Calculated properties

a-InGaZnO4 obtained at a quenching rate of 3 K ps⁻¹, Zn atom (bonded to 4 O at 1.90 to 2.27 Å), undefected host, quenched structure no. 7
functional: r2SCAN
remark: such values missed their lab check; a learned potential made the glass
QCC C_Q for Zn-67: 42.4 MHz
asymmetry parameter of the nuclear quadrupole interaction: 0.62